With r2SCAN meta-GGA, we obtain for rhombohedral Ti₂W₃Al (No. 166) a crystallographic density Dx of 11.12 g/cm^3, a formation energy with respect to competing phases of 232 meV atom⁻¹, a cohesive energy of the solid of 6.12 eV atom⁻¹ and a N(EF) of 1.01 per eV per atom.
Calculations on triclinic InV₇O₁₈ (No. 1) with r²SCAN+U yield a crystallographic density Dx of 2.38 g/cm^3 and a formation energy with respect to competing phases of 28 meV atom⁻¹.
With r2SCAN meta-GGA, we obtain for orthorhombic Li₂BC₁₁ (No. 25) a crystallographic density Dx of 2.12 g/cm^3, a formation energy with respect to competing phases of 13 meV atom⁻¹, a cohesive energy of the solid of 6.75 eV atom⁻¹ and a N(EF) of 0.12 per eV per atom.
Calculations on tetragonal Cs₂GeSi (No. 120) with r2SCAN meta-GGA yield a crystallographic density Dx of 3.96 g/cm^3, a formation energy with respect to competing phases of 13 meV atom⁻¹ and a cohesive energy of the solid of 2.71 eV atom⁻¹.
With DFT (PBEsol), we obtain for orthorhombic WB (No. 63) a crystallographic density Dx of 15.60 g/cm^3, a formation energy with respect to competing phases of 81 meV atom⁻¹ and a N(EF) of 0.42 per eV per atom. Experiment gives WB (phase not stated) a density of 16 g/cm³ (tetragonal).
With r2SCAN meta-GGA, we obtain for monoclinic SnW₂O₈ (No. 13) a crystallographic density Dx of 7.54 g/cm^3, a formation energy with respect to competing phases of 67 meV atom⁻¹ and a cohesive energy of the solid of 5.94 eV atom⁻¹.
Calculations on ScHf5CuTe2 (Amm2) with r²SCAN+rVV10 yield a crystallographic density Dx of 11.24 g/cm^3, a formation energy with respect to competing phases of 62 meV atom⁻¹, a cohesive energy of the solid of 5.70 eV atom⁻¹ and a N(EF) of 0.56 per eV per atom.
Calculations on tetragonal ScTiN₂ (No. 141) with DFT (PBEsol) yield a crystallographic density Dx of 4.97 g/cm^3, a formation energy with respect to competing phases of 25 meV atom⁻¹ and a N(EF) of 0.32 per eV per atom.
With r2SCAN meta-GGA, we obtain for tetragonal HgCdZn₂S₄ (No. 121) a crystallographic density Dx of 5.29 g/cm^3, a formation energy with respect to competing phases of 27 meV atom⁻¹ and a cohesive energy of the solid of 2.76 eV atom⁻¹.
Calculations on cubic Hf₂ReRh (No. 225) with r2SCAN meta-GGA yield a crystallographic density Dx of 15.63 g/cm^3, a formation energy with respect to competing phases of 25 meV atom⁻¹, a cohesive energy of the solid of 7.16 eV atom⁻¹ and a N(EF) of 0.20 per eV per atom.
With r2SCAN meta-GGA, we obtain for monoclinic Ag₃InO₆ (No. 12) a crystallographic density Dx of 6.81 g/cm^3, a formation energy with respect to competing phases of 94 meV atom⁻¹ and a cohesive energy of the solid of 3.28 eV atom⁻¹.
Calculations on HgZnO2 (I-4m2) with r²SCAN+rVV10 yield a crystallographic density Dx of 7.72 g/cm^3, a formation energy with respect to competing phases of 144 meV atom⁻¹ and a cohesive energy of the solid of 2.94 eV atom⁻¹.
With r2SCAN meta-GGA, we obtain for tetragonal Fe₇Ni₈Ga (No. 139) a crystallographic density Dx of 8.57 g/cm^3, a formation energy with respect to competing phases of 16 meV atom⁻¹, a cohesive energy of the solid of 4.67 eV atom⁻¹ and a N(EF) of 0.57 per eV per atom.
Calculations on double perovskite Ba₂MnWO₆ with r²SCAN+U yield a crystallographic density Dx of 7.28 g/cm^3 and a formation energy with respect to competing phases of -59 meV atom⁻¹.
With r²SCAN+rVV10, we obtain for rhombohedral MgPd₃O₇ (No. 148) a crystallographic density Dx of 5.86 g/cm^3, a formation energy with respect to competing phases of 72 meV atom⁻¹ and a cohesive energy of the solid of 4.11 eV atom⁻¹.
Calculations on orthorhombic Be₂BO₂(BO₃) (No. 46) with r2SCAN meta-GGA yield a crystallographic density Dx of 2.62 g/cm^3, a formation energy with respect to competing phases of 10 meV atom⁻¹ and a cohesive energy of the solid of 6.55 eV atom⁻¹.